DFT results

* gas-phase reaction Ga(NH2)2(NMe2) → Ga(NH2)(NMe2) + NH2: ωB97M(2)//PBE0-D3(BJ) (remark: not checked against measurements) bond dissociation enthalpy (BDE) at 298 K 378.1 kJ mol⁻¹
* gaseous SiHFI, name: fluoroiodosilyl radical: binary-encounter-Bethe (BEB) theory on Hartree-Fock orbitals with an ωB97M-V threshold (remark: not checked against measurements) electron-impact TICS at 10 eV 0.180 Å², electron-impact TICS at 12 eV 0.834 Å², electron-impact TICS at 15 eV 2.30 Å², electron-impact TICS at 20 eV 4.39 Å², electron-impact TICS at 30 eV 7.13 Å², electron-impact TICS at 50 eV 8.94 Å²
* a-InGaZnO4 at a low density of 5.53 g/cm³, H atom (neighbours In at 1.94 Å (which has 4 O), In at 1.97 Å (4 O); nearest O at 2.66 and 2.71 Å) at an O vacancy holding one H (charge +1; as H on metal; the missing O was bonded to 4 In; nearest metals In at 2.2 Å, In at 2.3 Å, In at 2.5 Å, In at 2.5 Å and Ga at 3.5 Å): DFT (r2SCAN) (remark: such values missed their lab check, which had only other elements; a learned potential made the glass) C_Q(²H) -0.030 MHz, quadrupolar asymmetry parameter η_Q 0.74
* amorphous SiO2, reaction Si-O + HF → Si-F + H-O of one molecule with one Si-O bond, mean over 3 typical bonds: rev-vdW-DF2 on r2SCAN+rVV10 geometries (remark: barely checked against measurements; a learned potential made the glass; probably about 0.2 eV too low, to judge by coupled cluster on molecules) saddle-point energy (isolated molecule + pristine glass taken as zero) 0.91 eV, transition-state energy above the molecule's lowest state beside the bond 1.25 eV
* O-deficient site (V_O) with added F close to the a-SiO2/a-InGaZnO4 interface, 0.7 Å from interface 2 on the amorphous InGaZnO4 side: hybrid DFT (HSE06) (remark: one site in one model; not checked against measurements) energy required to remove the F atom to a free neutral atom at fixed defect charge +1 5.86 eV
* La-doped polar orthorhombic HfO2 (Pca2₁) with La on 6.25% of cation sites and charge-compensating vacancies on 1.56% of O sites, 0 GPa, one Hf30La2O63 quasirandom supercell, lowest of the unconstrained ferroelectric switching paths found, 32 formula units: r2SCAN+rVV10 (remark: not checked against measurements) ferroelectric switching barrier 43.8 meV per formula unit
* gaseous Mg(NMe2)2, name: bis(dimethylamido)magnesium: binary-encounter-Bethe (BEB) theory on Hartree-Fock orbitals with an ωB97M-V threshold (remark: not checked against measurements) electron-impact TICS at 50 eV 18.5 Å², electron-impact TICS at 70 eV 19.4 Å², electron-impact TICS at 100 eV 18.7 Å², electron-impact TICS at 200 eV 14.6 Å², electron-impact TICS at 500 eV 8.48 Å², electron-impact TICS at 1000 eV 5.11 Å²
* isolated Ar⁰–As⁰ atom pair, lowest potential curve found, separated-atom asymptote set to zero: scalar-relativistic CCSD(T) (remark: not checked against measurements) interaction energy at a separation of 0.4 Å 2141.8 eV, interaction energy at a separation of 0.45 Å 1581.9 eV, interaction energy at a separation of 0.5 Å 1158.5 eV, interaction energy at a separation of 0.6 Å 633.5 eV, interaction energy at a separation of 0.7 Å 378.7 eV, interaction energy at a separation of 0.8 Å 243.5 eV
* amorphous oxide with a metal composition of In:Ga:Zn = 2:2:1, In atom (bonded to 4 O at 2.05 to 2.20 Å), melt-quench model no. 7, without defects: LAK on r2SCAN geometries (remark: such values missed their lab check, which had only other elements; a learned potential made the glass) ¹¹⁵In quadrupole coupling C_Q (eQV_zz/h) 297 MHz
* Mg at the Σ9 (111)/(-1-15)[1-10] ATGB of fcc Cu, area per solute atom of 1.00 nm²: DFT (PBEsol) (remark: only its sign in r2SCAN was checked against measurements) Rice-Wang strengthening energy per solute atom (positive = strengthening, negative = embrittling), solute in its most stable site on either fracture surface -0.39 eV
* H atom adsorbed on Rh(111) at a CH2CHCH2 precoverage of 2.0 nm⁻², slab cell with a surface area of 1.01 nm²: rev-vdW-DF2 (remark: this method missed its lab check on clean surfaces) ΔE_form, H2(g) reference -0.51 eV, adsorption energy relative to that on the clean surface (positive = destabilized) 0.01 eV
* reaction H2* → 2 H* on Al-terminated RuAl(100) precovered with 14.9 F per nm², slab cell with a surface area of 1.07 nm²: harmonic transition-state theory on RPBE//rev-vdW-DF2 (remark: the surface itself rearranges) 200 °C forward rate constant, log10(k/s⁻¹) -10.8, 300 °C forward rate constant, log10(k/s⁻¹) -7.2, 400 °C forward rate constant, log10(k/s⁻¹) -4.7, lg(k_rev/s⁻¹) at 300 °C, site-normalised, unit coverages -7.6, base-10 logarithm of the reaction probability per incident gas molecule at 300 °C, if not blocked by the layer -19.7
* tetragonal (P42/nmc) HfO2 with Y on 6.25% of the cation sites, compensating vacancies on 1.56% of the O sites and uncompensated vacancies on 3.12% of the O sites, stress-free, one quasi-random Hf30Y2O61 cell: DFT-LDA (remark: not checked against measurements) smallest of the three pseudocubic lattice parameters 5.018 Å, b_pc (a_pc ≤ b_pc ≤ c_pc) 5.020 Å, longest pseudocubic lattice constant 5.083 Å
* calcium-doped ZrO2, monoclinic P21/c polymorph, 3.12% cation-site substitution, 1.56% of O sites vacant as compensation, film constrained in plane to the (111) net of the polar phase, biaxially strained by +3%, own lowest-energy orientation, alloy modeled by one Zr31CaO63 SQS: DFT (r2SCAN) (remark: not checked against measurements) smallest of the three pseudocubic lattice parameters 5.021 Å, b_pc (a_pc ≤ b_pc ≤ c_pc) 5.193 Å, longest pseudocubic lattice constant 5.376 Å
* Al3Ti (I4/mmm), free-standing 0.79 nm diameter [100] nanowire, D022 structure, 12 atoms per repeat, as Al9Ti3: DFT (r2SCAN) (remark: magnetic here, unlike the bulk, perhaps spuriously) DOS at E_F 0.303 states/(eV atom)
* the gas-phase ion-pair formation e⁻ + SiFBr → SiF⁺ + Br⁻ + e⁻: r2SCAN-D4//ωB97X-D3(BJ) (remark: not checked against measurements) reaction threshold energy from thermochemistry at 0 K 8.21 eV
* Si-for-Al substitution at the coincidence-site-lattice interface of RhAl(110) with O-terminated α-quartz SiO2(0001), solute coverage 1 atom per 1.25 nm², 10:6 coincidence cell, 0° rotation, SiO2 strained 0.9% and -1.1%: DFT (r2SCAN) (remark: this method missed its lab check; an idealized interface, with no sites tried inside the SiO2; the partner has distorted; the conductor would break within itself first; the fracture surfaces are metastable; the bare oxygen-rich face may have a lower form) Rice-Wang ΔW_sep per solute, solute retained on the cleaved RhAl surface (< 0 embrittling) -1.32 eV, change in interfacial work of separation ΔW_sep per area, solute on the RhAl side after fracture -0.17 J m⁻²
* the aqueous equilibrium [Au(H2O)2]⁺ + C3H2O4²⁻ ⇌ [Au(C3H3O4)(OH)]⁻ + H2O, ligand, in any protonation state: malonate: PBE0-D3(BJ)/SMD//B3LYP-D4 with no outer waters (remark: the same calculation in ωB97M-V/SMD missed its lab check; the method's mean absolute error on like measurements is 8.8 log units) log₁₀ K_bind (25 °C) 15.6
* isolated Si⁰–P⁰ atom pair, lowest potential curve found, separated-atom asymptote set to zero: scalar-relativistic r2SCAN (remark: not checked against measurements) interaction energy at a separation of 0.125 Å 10663.8 eV, interaction energy at a separation of 0.15 Å 7827.9 eV, interaction energy at a separation of 0.2 Å 4563.3 eV, interaction energy at a separation of 0.25 Å 2867.3 eV, interaction energy at a separation of 0.3 Å 1924.2 eV, interaction energy at a separation of 0.35 Å 1370.2 eV
* β-Si3N4, silicon–vacancy complex (Si_N–V_N), charge 0, on the N site with 3 Si at 1.73 Å and the N site with 3 Si at 1.73 to 1.74 Å, atom: N with 3 Si at 1.76 to 1.77 Å, 2.7 Å from the defect: PBEsol ΔSCF on r2SCAN geometries (remark: such values missed their lab check) N 1s XPS chemical shift vs. the equivalent site in the defect-free crystal 0.21 eV, N 1s core-level binding energy shift relative to the average over N sites in the perfect crystal 0.31 eV
* WC-type ZrTe, DFT-r2SCAN optimised crystal structure: DFT (PBEsol) (remark: its Fermi surface is small, so slight doping could change this greatly) areal ballistic conductance for transport normal to the (0001) plane 0.0444 ×10¹⁵ S/m², areal ballistic conductance for transport normal to the (10-10) plane 0.0419 ×10¹⁵ S/m², areal ballistic conductance for transport normal to the (11-20) plane 0.0421 ×10¹⁵ S/m², areal ballistic conductance for transport normal to the (10-11) plane 0.0466 ×10¹⁵ S/m²
* the gas-phase reaction BMe2(CH2tBu) → BMe2 + CH2tBu: PBE0-D3(BJ) (remark: not checked against measurements) bond dissociation enthalpy (BDE) at 298 K 400.2 kJ mol⁻¹, entropy of reaction, ΔS_rxn (T = 298 K, P = 1 bar) 203 J/(mol K)
* RhCl2(ads) → RhCl(ads) + Cl(ads) on RhAl(110) with mixed Al/Rh termination: rev-vdW-DF2 (remark: this method puts whole depositions too far uphill) ΔE of reaction with adsorbates at infinite separation 0.22 eV
* AuCu3-type LuGa3: r2SCAN + Boltzmann transport with electron-phonon scattering (remark: this method missed its lab check) resistivity due to electron-phonon scattering at 295 K 12.6 μΩ-cm, EMFP at 295 K (ρλ product / phonon-limited resistivity) 7.24 nm
* aqueous cleavage of the In-O bond of In(OH)2(H2O)-OGa(OH)2(H2O) (a cluster model of an oxide of In, Ga, Zn or Sn, such as IGZO or ITO) by H3PO4, 3 additional explicit water molecules, 1 M etchant, pathway in which the metal first binds the incoming group: ωB97M-V/SMD//B3LYP-D4 (remark: this method missed its lab check; includes the metal's uptake of water; the metal may hold too few waters; forms with a further bridge, which can be much lower, were left out) relative electronic energy of the product complex (separated reactants set to zero) -139.7 kJ mol⁻¹
* amorphous oxide with a metal composition of In:Ga:Zn = 1:3:6, O atom (neighbours Ga at 1.92 Å (which has 4 O), Zn at 2.02 Å (4 O), Zn at 2.02 Å (4 O), Zn at 2.11 Å (4 O); 2.99 Å from the defect) at interstitial H (charge -1; as H on metal; nearest metals Zn at 1.6 Å, Zn at 1.7 Å, Ga at 2.3 Å, Zn at 2.9 Å and Zn at 3.0 Å): HSE06 ΔSCF on r2SCAN geometries (remark: not checked against measurements; a learned potential made the glass; usually not the lowest form at this charge; without the cell's charged background, about 0.2 eV higher per unit of positive charge) O 1s core-level shift (CLS) from the mean O binding energy in the pristine film 0.25 eV
* rhombohedral YOF (R-3m), Sb on Y's site: DD-RSH-CAM (remark: the host's gap may be too wide) (2+/0) transition level above the valence band 3.82 eV, (2+/0) transition level below the conduction band 4.70 eV
* non-crystalline Ga-Zn oxide of metal composition Ga:Zn = 2:1, O atom (neighbours Ga at 1.86 Å (which has 5 O), Zn at 1.90 Å (4 O), Zn at 1.92 Å (3 O); 5.41 Å from the defect) at an O vacancy holding one H (charge 0; as H on metal; the missing O was bonded to 2 Ga and 1 Zn; nearest metals Zn at 1.8 Å, Ga at 1.8 Å, Ga at 2.4 Å, Ga at 3.0 Å and Ga at 3.3 Å): HSE06 on r2SCAN geometries (remark: not checked against measurements; a learned potential made the glass; this form is never the stable one in HSE06) isotropic ¹⁷O hyperfine constant a_iso -63.6 MHz, smallest-magnitude principal value of the ¹⁷O hyperfine tensor -54.7 MHz, intermediate-magnitude principal component of the oxygen-17 hyperfine interaction -55.1 MHz, principal ¹⁷O hyperfine coupling constant of largest magnitude -81.2 MHz
* orthorhombic Pca2₁ HfO2, (111)-oriented film under +2% epitaxial (biaxial) strain, coherent polarization switching through the tetragonal phase: DFT (r2SCAN) (remark: not checked against measurements; the tetragonal structure is no minimum here, so the path may pass by others) ferroelectric switching barrier 67.2 meV per formula unit, P_s along c (ΔP/2) 46.3 μC cm⁻²
* the gas-phase dissociation SnCl3(OMe)⁺ → SnCl2(OMe)⁺ + Cl: ωB97M-V//ωB97X-D3(BJ) (remark: not checked against measurements) D(0 K) 1.99 eV
* CH3CH2CH2CH(ads) → CH3CH2CH2C(ads) + H(ads) on IrAl(110) with mixed Al/Ir termination: r2SCAN+rVV10//rev-vdW-DF2 (remark: the same calculation in rev-vdW-DF2 missed its lab check) activation barrier relative to the adsorbed reactant 0.62 eV
* wz-AlN with a cation-site Y concentration of 16.7%, (0001) layer biaxially strained by +2%, one Al40Y8N48 quasirandom cell, no configurational averaging: r2SCAN+rVV10 mass per unit volume 3.646 g/cm3, effective polar phonon frequency for E ⊥ c 573 cm-1, effective polar phonon frequency parallel to c 499 cm-1